Computed values

| crystal | symmetry | case | theory | remark | W_sep(with Pt) − W_sep(pure) per Pt atom for rigid cleavage [eV] | peak tensile stress in unrelaxed cleavage [GPa] | relative change in maximum cleavage stress compared with the pristine crystal [%] |
|---|---|---|---|---|---|---|---|
| hexagonal Co | #194 | cleavage through a sheet of Pt on Co sites in the (0001) plane, 1 Pt per 4 primitive in-plane unit cells (planar density 4.78 × 10¹⁴ cm⁻²), electrically neutral cell, fracture plane between layers initially 1.98 Å apart | DFT-PBEsol | not checked against measurements | -0.54 | 34.4 | -5.3 |